Relaxed structures from a DFT study of these cases:
- solid Al(C4H11N)(StBu)3 (C4H11N has SMILES CCN(C)C); molecular crystal
- gaseous Al(C4H11N)(StBu)3 (C4H11N has SMILES CCN(C)C)

They can include metastable forms, forms that only their symmetry keeps from distorting, and reference structures, such as a clean host or a free molecule. Many lattices were held, and may come from another functional.

The crystal (AlC16H38NS3), relaxed in rev-vdW-DF2 with the lattice free:
{"group": "Pbca", "cell": {"a": 11.519, "b": 16.46, "c": 22.142}, "sites": [["Al", "8c", 0.2222, 0.6405, 0.6215], ["C", "8c", 0.0263, 0.172, 0.8877], ["C", "8c", 0.0282, 0.2466, 0.1118], ["C", "8c", 0.0319, 0.6864, 0.9244], ["C", "8c", 0.0616, 0.7012, 0.3498], ["C", "8c", 0.0711, 0.7337, 0.6999], ["C", "8c", 0.088, 0.1863, 0.0696], ["C", "8c", 0.0996, 0.7078, 0.1008], ["C", "8c", 0.12, 0.5134, 0.2138], ["C", "8c", 0.1385, 0.2209, 0.8849], ["C", "8c", 0.1519, 0.5107, 0.0345], ["C", "8c", 0.157, 0.014, 0.9803], ["C", "8c", 0.1692, 0.0495, 0.431], ["C", "8c", 0.204, 0.0804, 0.2578], ["C", "8c", 0.2319, 0.0346, 0.491], ["C", "8c", 0.246, 0.5005, 0.2333], ["C", "8c", 0.2463, 0.5658, 0.7816], ["H", "8c", 0.0007, 0.7224, 0.2082], ["H", "8c", 0.0079, 0.1532, 0.9345], ["H", "8c", 0.0201, 0.6541, 0.3218], ["H", "8c", 0.0214, 0.159, 0.0398], ["H", "8c", 0.0295, 0.6643, 0.1108], ["H", "8c", 0.0304, 0.1558, 0.5455], ["H", "8c", 0.0333, 0.1165, 0.8601], ["H", "8c", 0.0528, 0.6773, 0.7247], ["H", "8c", 0.0672, 0.5296, 0.2538], ["H", "8c", 0.0709, 0.6408, 0.894], ["H", "8c", 0.0728, 0.0244, 0.5443], ["H", "8c", 0.0829, 0.0422, 0.694], ["H", "8c", 0.088, 0.0832, 0.4382], ["H", "8c", 0.1007, 0.5158, 0.4467], ["H", "8c", 0.1012, 0.7203, 0.052], ["H", "8c", 0.1017, 0.7136, 0.9521], ["H", "8c", 0.1078, 0.0214, 0.0225], ["H", "8c", 0.11, 0.7432, 0.3204], ["H", "8c", 0.1134, 0.563, 0.1806], ["H", "8c", 0.1152, 0.0718, 0.2752], ["H", "8c", 0.1241, 0.6713, 0.3804], ["H", "8c", 0.1253, 0.5687, 0.0135], ["H", "8c", 0.1291, 0.1366, 0.0953], ["H", "8c", 0.1404, 0.2288, 0.4176], ["H", "8c", 0.1474, 0.5093, 0.9097], ["H", "8c", 0.1532, 0.2163, 0.0409], ["H", "8c", 0.1537, 0.7401, 0.2153], ["H", "8c", 0.1555, 0.5766, 0.7951], ["H", "8c", 0.1565, 0.2449, 0.8394], ["H", "8c", 0.1798, 0.0752, 0.9634], ["H", "8c", 0.183, 0.6814, 0.1148], ["H", "8c", 0.1964, 0.5243, 0.0773], ["H", "8c", 0.2016, 0.128, 0.2228], ["H", "8c", 0.2044, 0.0465, 0.822], ["H", "8c", 0.2111, 0.1802, 0.8965], ["H", "8c", 0.2159, 0.1234, 0.7655], ["H", "8c", 0.224, 0.084, 0.3993], ["H", "8c", 0.241, 0.6021, 0.2953], ["N", "8c", 0.0811, 0.7151, 0.6343], ["S", "8c", 0.1321, 0.2077, 0.6678], ["S", "8c", 0.1598, 0.5257, 0.6669], ["S", "8c", 0.227, 0.6381, 0.5196]]}

A free molecule (1 Al, 16 C, 38 H, 1 N and 3 S atoms), relaxed in rev-vdW-DF2:
59
pbc="F F F"
H -2.661 -3.787 0.987
H -4.029 -2.661 0.782
H -3.544 -3.185 2.42
H -2.267 0.346 2.239
H -3.327 -0.771 3.134
H -3.794 -0.23 1.498
H -1.356 -2.377 3.425
H -0.303 -1.268 2.505
H -0.476 -2.974 1.99
H 0.72 -1.757 -3.798
H -0.263 -2.31 -2.404
H 0.849 -3.44 -3.216
H 2.652 -2.582 -0.006
H 1.973 -3.924 -0.97
H 0.877 -2.773 -0.159
H 3.239 -1.498 -3.564
H 3.352 -3.18 -2.97
H 4.03 -1.84 -2.002
H 2.371 3.338 0.919
H 2.814 1.826 0.065
H 3.846 2.442 1.38
H 2.023 -0.467 2.966
H 3.638 0.184 2.57
H 2.582 -0.419 1.265
H 1.45 1.687 4.179
H 1.592 3.255 3.341
H 3.064 2.343 3.78
H -3.96 3.441 -0.811
H -3.552 2.772 -2.399
H -2.573 4.091 -1.698
H 0.168 3.235 -0.803
H -0.55 3.488 -2.439
H 0.802 2.333 -2.219
H -2.171 0.201 -2.548
H -0.532 0.54 -3.196
H -1.856 1.723 -3.458
H -1.891 2.559 0.212
H -2.856 1.243 -0.496
S -1.661 -1.377 -0.216
S 1.738 -0.18 -1.501
S 0.198 1.447 1.602
C -3.168 -2.911 1.419
C -2.94 -0.516 2.13
C -1.007 -2.108 2.412
C 0.717 -2.39 -2.897
C 1.836 -2.865 -0.689
C 3.201 -2.13 -2.664
C 2.8 2.331 1.041
C 2.591 0.117 2.225
C 2.024 2.247 3.425
C -3.121 3.167 -1.467
C -2.206 -1.724 1.544
C 1.851 -1.997 -1.949
C 2.011 1.524 2.074
C -0.101 2.752 -1.753
C -1.433 0.989 -2.755
C -2.263 2.139 -0.737
N -1.05 1.642 -1.475
Al -0.098 0.239 -0.272
